Simulation summary

| formula | symmetry | system | functional | remark | result |
|---|---|---|---|---|---|
| BaAsF(001) | Cmcm, #63 | 8.7 Å thick layer | optPBE-vdW | doubtful | density of states within about 0.2 eV of the Fermi energy 0.299 states/eV per atom |
| Co2GeSi | R3, #146 | antimony atom occupying a germanium lattice site (site 2 of 2), 1 in every 8 substituted | r²SCAN | - | ΔE_sub 1.5 eV |
| W2Os4GaSn | P4/mmm, #123 | - | GGA-PBEsol | - | mean atomic volume 15 A^3/atom |
| Nb2MoGa2(101) | P4/mbm, #127 | 10.9 Å thick layer | optB88-vdW | - | density of states within about 0.2 eV of the Fermi energy 0.609 states/eV per atom |
| Sn2Ge7Si3 | Cm | - | HSE | - | computed HOMO-LUMO energy gap ΔE_HL 0.179 eV |
| Sn3Ge4Te7 | Cm, #8 | - | HSE | - | computed largest energy gap near the Fermi level 0.631 eV; computed HOMO-LUMO energy gap ΔE_HL 0.631 eV |
| AgIn3(11-20) | P-6m2, #187 | 4.8 Å thick layer | SCAN+rVV10 | - | density of states within about 0.2 eV of the Fermi energy 0.460 states/eV per atom |
| Y4PtZn2Al(11-20) | R-3m, #166 | 9.9 Å thick layer | r²SCAN+SOC | - | density of states within about 0.2 eV of the Fermi energy 0.690 states/eV per atom |
| C15 TaCo2 | Fd-3m, #227 | vanadium atom occupying a cobalt lattice site, 1 in every 16 substituted | r²SCAN | - | unit-cell edge length a 6.780 angstrom; doped-site bond distance d_avg, averaged over the 6 nearest neighbours 2.393 angstrom; atomic volume change ΔΩ/Ω_0 1.055 % |
| Fe3Pt2Pd | - | (101) film, about 10 Å thick ({301} on the underlying tetragonal axes), with Co for the outermost Pt | GGA-PBEsol | - | mean nearest-neighbour (NN) spacing 2.498 angstrom; distance between the outermost atomic planes 9.207 angstrom; nearest-neighbour distance from a substitution site to the rest of the slab 2.356 angstrom |
| Cr2Ti3Hf2N7 | R3m, #160 | - | GGA-PBEsol | - | ΔH_f -1.5 eV per atom |
| ScCu5 | P6/mmm, #191 | palladium atom occupying a copper lattice site (6-fold site), 10% Pd-doped | HSE | - | density of states within about 0.4 eV of the Fermi energy 0.394 states/eV per atom |
| Si8C7Ge | Pmm2 | B substituting for C (site 2 of 5), 1 in 14 | LDA | doubtful: it includes the strain energy of another functional's geometry | ΔE_sub 0.3 eV |
| CsRbCd2Sb2 | P-3m1, #164 | - | DD-r²SCANH | - | computed largest energy gap near the Fermi level 0.746 eV; computed HOMO-LUMO energy gap ΔE_HL 0.746 eV |
| Fe3Al4 | I4/mmm | (100) surface, 4.5 Å film | LDA+SOC | doubtful: it includes the strain energy of another functional's geometry | specific surface energy 2.6 J m⁻² |
| chalcopyrite lithium aluminum telluride(110) | - | 20.2 Å thick layer | LDA | doubtful: it includes the strain energy of another functional's geometry | specific surface energy 0.5 J m⁻² |